Formula & Space group & Functional & Result \\
\hline
Ba3Sc2Bi4 & C2/m & r2SCAN+rVV10 & root-mean-square displacement of Ba along one axis at 298 K 0.126 Å; root-mean-square displacement of Sc along one axis at 298 K 0.117 Å; root-mean-square displacement of Bi along one axis at 298 K 0.119 Å \\
monoclinic Y$_5$ScN$_6$ & No. 12 & r2SCAN & root-mean-square displacement of Y along one axis at 298 K 0.058 Å; root-mean-square displacement of Sc along one axis at 298 K 0.075 Å; root-mean-square displacement of N along one axis at 298 K 0.072 Å \\
orthorhombic YAlC & No. 63 & r2SCAN+rVV10 & root-mean-square displacement of Y along one axis at 298 K 0.064 Å; root-mean-square displacement of Al along one axis at 298 K 0.074 Å; root-mean-square displacement of C along one axis at 298 K 0.071 Å \\
SrCaPb & Pnma & r2SCAN & root-mean-square displacement of Sr along one axis at 298 K 0.126 Å; root-mean-square displacement of Ca along one axis at 298 K 0.117 Å; root-mean-square displacement of Pb along one axis at 298 K 0.111 Å \\
triclinic RbNbO$_3$ & - & r2SCAN & root-mean-square displacement of Rb along one axis at 298 K 0.198 Å; root-mean-square displacement of Nb along one axis at 298 K 0.091 Å; root-mean-square displacement of O along one axis at 298 K 0.115 Å \\
Cu2SnF8 & C2/m & r2SCAN & root-mean-square displacement of Cu along one axis at 298 K 0.102 Å; root-mean-square displacement of Sn along one axis at 298 K 0.093 Å; root-mean-square displacement of F along one axis at 298 K 0.132 Å \\
Zr2NiAs2 & P63/mmc & r2SCAN & root-mean-square displacement of Zr along one axis at 298 K 0.076 Å; root-mean-square displacement of Ni along one axis at 298 K 0.090 Å; root-mean-square displacement of As along one axis at 298 K 0.070 Å \\
inverse spinel CuCo$_2$O$_4$ & No. 74 & r2SCAN+U & root-mean-square displacement of Cu along one axis at 298 K 0.059 Å; root-mean-square displacement of Co along one axis at 298 K 0.060 Å; root-mean-square displacement of O along one axis at 298 K 0.067 Å \\
monoclinic FeSbSe & No. 14 & r2SCAN & root-mean-square displacement of Fe along one axis at 298 K 0.057 Å; root-mean-square displacement of Sb along one axis at 298 K 0.063 Å; root-mean-square displacement of Se along one axis at 298 K 0.061 Å \\
hexagonal SrAl$_{12}$O$_{19}$ & No. 186 & r2SCAN & root-mean-square displacement of Sr along one axis at 298 K 0.076 Å; root-mean-square displacement of Al along one axis at 298 K 0.057 Å; root-mean-square displacement of O along one axis at 298 K 0.062 Å \\
monoclinic La$_2$ZnTiO$_6$ & No. 14 & r2SCAN & root-mean-square displacement of La along one axis at 298 K 0.077 Å; root-mean-square displacement of Zn along one axis at 298 K 0.074 Å; root-mean-square displacement of Ti along one axis at 298 K 0.065 Å; root-mean-square displacement of O along one axis at 298 K 0.086 Å \\
rhombohedral NaSmSe$_2$ & No. 166 & r2SCAN+rVV10 & root-mean-square displacement of Na along one axis at 298 K 0.138 Å; root-mean-square displacement of Sm along one axis at 298 K 0.093 Å; root-mean-square displacement of Se along one axis at 298 K 0.095 Å \\
monoclinic Ag$_3$GeSe$_2$S$_2$ & No. 5 & r2SCAN & root-mean-square displacement of Ag along one axis at 298 K 0.186 Å; root-mean-square displacement of Ge along one axis at 298 K 0.127 Å; root-mean-square displacement of Se along one axis at 298 K 0.146 Å; root-mean-square displacement of S along one axis at 298 K 0.146 Å \\
hexagonal Ca$_2$PtGe$_3$ & No. 191 & r2SCAN & root-mean-square displacement of Ca along one axis at 298 K 0.102 Å; root-mean-square displacement of Pt along one axis at 298 K 0.086 Å; root-mean-square displacement of Ge along one axis at 298 K 0.095 Å \\
monoclinic BiGa$_2$AlSe$_6$ & No. 15 & r2SCAN+rVV10 & root-mean-square displacement of Bi along one axis at 298 K 0.150 Å; root-mean-square displacement of Ga along one axis at 298 K 0.139 Å; root-mean-square displacement of Al along one axis at 298 K 0.138 Å; root-mean-square displacement of Se along one axis at 298 K 0.148 Å \\
monoclinic CrPSe$_4$ & No. 12 & r2SCAN+rVV10 & root-mean-square displacement of Cr along one axis at 298 K 0.097 Å; root-mean-square displacement of P along one axis at 298 K 0.099 Å; root-mean-square displacement of Se along one axis at 298 K 0.111 Å \\
kesterite Ag$_2$ZnSnTe$_4$ & - & r2SCAN+rVV10 & root-mean-square displacement of Ag along one axis at 298 K 0.178 Å; root-mean-square displacement of Zn along one axis at 298 K 0.146 Å; root-mean-square displacement of Sn along one axis at 298 K 0.121 Å; root-mean-square displacement of Te along one axis at 298 K 0.133 Å \\
rhombohedral As$_2$Te$_2$Se & No. 166 & r2SCAN+rVV10 & root-mean-square displacement of As along one axis at 298 K 0.147 Å; root-mean-square displacement of Te along one axis at 298 K 0.105 Å; root-mean-square displacement of Se along one axis at 298 K 0.119 Å \\
trigonal NiPtF$_6$ & No. 163 & r2SCAN+U & root-mean-square displacement of Ni along one axis at 298 K 0.079 Å; root-mean-square displacement of Pt along one axis at 298 K 0.069 Å; root-mean-square displacement of F along one axis at 298 K 0.101 Å \\
orthorhombic GaCrS$_3$ & No. 62 & r2SCAN & root-mean-square displacement of Ga along one axis at 298 K 0.099 Å; root-mean-square displacement of Cr along one axis at 298 K 0.084 Å; root-mean-square displacement of S along one axis at 298 K 0.094 Å \\
trigonal BaCa$_2$Se$_3$ & No. 164 & r2SCAN+rVV10 & root-mean-square displacement of Ba along one axis at 298 K 0.096 Å; root-mean-square displacement of Ca along one axis at 298 K 0.098 Å; root-mean-square displacement of Se along one axis at 298 K 0.095 Å \\
orthorhombic K$_2$PdS$_2$ & No. 71 & r2SCAN & root-mean-square displacement of K along one axis at 298 K 0.136 Å; root-mean-square displacement of Pd along one axis at 298 K 0.095 Å; root-mean-square displacement of S along one axis at 298 K 0.111 Å \\
monoclinic AlC$_4$N$_2$H$_4$Br$_3$ & No. 15 & r2SCAN+rVV10 & root-mean-square displacement of Al along one axis at 298 K 0.135 Å; root-mean-square displacement of C along one axis at 298 K 0.165 Å; root-mean-square displacement of N along one axis at 298 K 0.143 Å; root-mean-square displacement of H along one axis at 298 K 0.242 Å; root-mean-square displacement of Br along one axis at 298 K 0.171 Å \\
Ti6C2N & P42/mnm & r2SCAN & root-mean-square displacement of Ti along one axis at 298 K 0.060 Å; root-mean-square displacement of C along one axis at 298 K 0.064 Å; root-mean-square displacement of N along one axis at 298 K 0.062 Å \\